Calculated properties

[ωB97X-D3(BJ)] pre-reaction complex of the gas-phase silylation MoI4 + Si2H6 → Mo(SiH3)I3 + SiH3I, 2S+1 = 3: Mo-I distance (bond that the reaction breaks) = 2.53 Å, Mo-I Mayer bond order (bond that the reaction breaks) = 1.26, Si-Si distance (bond that the reaction breaks) = 2.33 Å, Si-Si Mayer bond order (bond that the reaction breaks) = 0.94, Mo-Si distance (bond that the reaction forms) = 4.42 Å, Mo-Si Mayer bond order (bond that the reaction forms) = 0.00
[ωB97X-D3(BJ)] gas-phase reaction MoI4 + HCOOH → Mo(HCOO)I3 + HI: Mo-I distance (reacting bond in the first reactant) = 2.53 Å, Mo-I Mayer bond order (reacting bond in the first reactant) = 1.28, Hirshfeld charge on the Mo in the first reactant = 0.34 e, H-O distance (reacting bond in the second reactant) = 0.97 Å, H-O Mayer bond order (reacting bond in the second reactant) = 0.95